When a N dopant on an O site in ZnInGaO4 (R3m, #160) (ordered arrangement assumed, charge q = -1, O-site local environment: 3 × Ga, 1 × Zn) is calculated with PBEsol (remark: its small supercell probably lowers the symmetry), the N–Ga distance to the 3 nearest Ga neighbors is 1.88 Å, the stretching force constant between nitrogen and each of its 3 nearest gallium atoms is 12.0 eV/Å², the minimum nitrogen–zinc separation r_min is 2.24 Å and the k_stretch(N–Zn) for the nearest Zn is 0.4 eV/Å².

We ran RPBE at r2SCAN's lattice on the complex formed by an Al dopant on a Si site and an Al dopant on a Si site in alpha-quartz SiO2 (P3221, #154) (C1-symmetric defect with net charge -1) and found that its ⟨d(Al–O)⟩ over 3 O neighbors of the defect Al is 1.735 Å.